{"formula": "monoclinic TiTa2S6", "sg": "No. 12", "xc": "r2SCAN+rVV10", "titanium electric field gradient (V_zz) [×10²¹ V/m²]": -2.96, "asymmetry parameter η of the Ti EFG tensor": 0.17, "unsigned quadrupole coupling constant (QCC) of Ti [MHz]": 17.7, "highest Ti NQR frequency [MHz]": 3.78, "tantalum electric field gradient (V_zz) [×10²¹ V/m²]": -14.5, "asymmetry parameter η of the Ta EFG tensor": 0.08}
{"formula": "tetragonal KCo2Se2", "sg": "No. 139", "xc": "DFT-r2SCAN", "potassium electric field gradient (V_zz) [×10²¹ V/m²]": -1.04, "asymmetry parameter η of the K EFG tensor": 0.90, "unsigned quadrupole coupling constant (QCC) of K [MHz]": 1.51, "highest K NQR frequency [MHz]": 0.852, "cobalt electric field gradient (V_zz) [×10²¹ V/m²]": 8.95, "asymmetry parameter η of the Co EFG tensor": 0.41}
{"formula": "monoclinic Ba2Pd6AuGe", "sg": "No. 12", "xc": "DFT-r2SCAN", "barium electric field gradient (V_zz) [×10²¹ V/m²]": 1.84, "asymmetry parameter η of the Ba EFG tensor": 0.47, "unsigned quadrupole coupling constant (QCC) of Ba [MHz]": 10.5, "highest Ba NQR frequency [MHz]": 5.44, "germanium electric field gradient (V_zz) [×10²¹ V/m²]": -13.2, "asymmetry parameter η of the Ge EFG tensor": 0.30}
{"formula": "orthorhombic Cu2NiAl", "sg": "No. 59", "xc": "DFT-r2SCAN", "copper electric field gradient (V_zz) [×10²¹ V/m²]": -0.58, "asymmetry parameter η of the Cu EFG tensor": 0.62, "unsigned quadrupole coupling constant (QCC) of Cu [MHz]": 3.06, "highest Cu NQR frequency [MHz]": 1.63, "nickel electric field gradient (V_zz) [×10²¹ V/m²]": -1.92, "asymmetry parameter η of the Ni EFG tensor": 0.83}
{"formula": "tetragonal Zr2TiPd9", "sg": "No. 123", "xc": "DFT-r2SCAN", "zirconium electric field gradient (V_zz) [×10²¹ V/m²]": -0.02, "titanium electric field gradient (V_zz) [×10²¹ V/m²]": 1.39, "asymmetry parameter η of the Ti EFG tensor": 0.00, "unsigned quadrupole coupling constant (QCC) of Ti [MHz]": 8.30, "highest Ti NQR frequency [MHz]": 1.78}
{"formula": "Pa(SO4)2F", "sg": "P-3m1", "xc": "DFT-r2SCAN", "fluorine electric field gradient (V_zz) [×10²¹ V/m²]": 11.1, "asymmetry parameter η of the F EFG tensor": 0.00}
{"formula": "orthorhombic Sc2ZrNiCu2Ga3", "sg": "No. 38", "xc": "DFT-r2SCAN", "scandium electric field gradient (V_zz) [×10²¹ V/m²]": -1.57, "asymmetry parameter η of the Sc EFG tensor": 0.06, "unsigned quadrupole coupling constant (QCC) of Sc [MHz]": 8.34, "highest Sc NQR frequency [MHz]": 1.79, "zirconium electric field gradient (V_zz) [×10²¹ V/m²]": 2.59, "asymmetry parameter η of the Zr EFG tensor": 0.61}
{"formula": "triclinic C22H20Ag2F6N4O6S2", "sg": "No. 2", "xc": "r2SCAN+rVV10", "silver electric field gradient (V_zz) [×10²¹ V/m²]": -15.6, "asymmetry parameter η of the Ag EFG tensor": 0.50, "sulfur electric field gradient (V_zz) [×10²¹ V/m²]": 2.74, "asymmetry parameter η of the S EFG tensor": 0.76, "unsigned quadrupole coupling constant (QCC) of S [MHz]": 4.60, "highest S NQR frequency [MHz]": 2.51}